Computed values

Sn_Si close to the SiO2–Si3N4 interface (1.2 Å into the amorphous SiO2 from interface 2, at a site bonded to 1 N + 3 O) was studied in TASK (remark: one site in one model; shallow levels aren't counted), where its equilibrium trap charge state with E_F at E_v of a-Si3N4 equals 0.00 e and its q at E_F = E_CBM of amorphous Si3N4 equals -2 e.